| Compound | Space group | Functional | Result |
|---|---|---|---|
| LaMgAg₂In₂ | P-3m1 | r2SCAN | average Bader charge of La 1.46 e; average Bader charge of Mg 1.53 e; average Bader charge of Ag -0.99 e; average Bader charge of In -0.50 e |
| ZrNb₄Mn₅ | P4/mmm | r2SCAN | average Bader charge of Zr 0.88 e; average Bader charge of Nb 0.63 e; average Bader charge of Mn -0.68 e |
| C8H10CuN4O6 | P-1 | r2SCAN+rVV10 | average Bader charge of Cu 1.21 e; average Bader charge of C 0.92 e; average Bader charge of O -1.24 e; average Bader charge of N -1.31 e; average Bader charge of H 0.41 e |
| perovskite rubidium copper trifluoride | I4/mcm | r2SCAN+U | average Bader charge of Rb 0.91 e; average Bader charge of Cu 1.42 e; average Bader charge of F -0.78 e |
| CaAgSb | P21/m | r2SCAN+rVV10 | average Bader charge of Ca 1.40 e; average Bader charge of Ag -0.25 e; average Bader charge of Sb -1.15 e |
| Ba₃SrCa₂Te₆ | C2/m | r2SCAN+rVV10 | average Bader charge of Ba 1.40 e; average Bader charge of Sr 1.48 e; average Bader charge of Ca 1.50 e; average Bader charge of Te -1.44 e |
| Zr₃Ni₈Zn | R3m | r2SCAN | average Bader charge of Zr 1.53 e; average Bader charge of Ni -0.58 e; average Bader charge of Zn 0.03 e |
| K₂VTe₃ | P-1 | r2SCAN+rVV10 | average Bader charge of K 0.81 e; average Bader charge of V 1.16 e; average Bader charge of Te -0.93 e |
| La8Si3Te4S | R-3m | r2SCAN+rVV10 | average Bader charge of La 1.56 e; average Bader charge of Si -1.91 e; average Bader charge of Te -1.32 e; average Bader charge of S -1.48 e |
| Zr4RhSi | I422 | r2SCAN | average Bader charge of Zr 0.86 e; average Bader charge of Rh -1.81 e; average Bader charge of Si -1.61 e |
| C₁₆H₁₂ | P2₁/c | r2SCAN+rVV10 | average Bader charge of C -0.04 e; average Bader charge of H 0.05 e |
| TaRh5Zn4 | P4/mmm | r2SCAN | average Bader charge of Ta 1.51 e; average Bader charge of Rh -0.65 e; average Bader charge of Zn 0.43 e |
| Li2MgBr4 | Cmmm | r2SCAN | average Bader charge of Li 0.91 e; average Bader charge of Mg 1.71 e; average Bader charge of Br -0.89 e |
| Rh₂PtSn₄ | C2/m | r2SCAN | average Bader charge of Rh -0.74 e; average Bader charge of Pt -0.98 e; average Bader charge of Sn 0.62 e |
| AgP2 | P21/c | r2SCAN | average Bader charge of Ag 0.22 e; average Bader charge of P -0.11 e |
| Pd6Zn5Si | Immm | r2SCAN | average Bader charge of Pd -0.50 e; average Bader charge of Zn 0.46 e; average Bader charge of Si 0.68 e |